| crystal | space group | theory | bulk modulus [GPa] |
|---|---|---|---|
| NbMnBa2O6 | #139 | r2SCAN+U | 145 |
| PdHfSb | #62 | r2SCAN meta-GGA | 141 |